First-principles data

## trigonal AgGaS₂ (silver gallium sulfide) (space group P3m1), -1.5% uniaxial strain along [11-20]
DFT-LDA results
calculated electronic band gap: 0.57 eV
experiment: unstrained AgGaS2 (I-42d): band gap = 2.7 eV

## Pb7SnSe8 (space group Fm-3m), -0.5% biaxial strain in the (001) plane
r2SCAN meta-GGA results
calculated electronic band gap: 0.17 eV

## AuAgF6 (space group P-3)
HSE06 hybrid DFT results
calculated electronic band gap: 0.27 eV

## monoclinic Na₂Li₂TiS₂O₂ (space group C2/m), at 12 GPa
DFT-LDA results
calculated electronic band gap: 0.00 eV